First-principles data

Na4SeSO8 (F222) was studied in r2SCAN, where its longest distance from Na to its first shell of neighbours equals 2.545 Å.

Na2Si2Se5 (Cmcm) (-2.25% equibiaxial strain in (100)) was studied in PBEsol, where its longest distance from Na to its first shell of neighbours equals 3.114 Å and its strain normal to the (100) plane equals 1.885 %.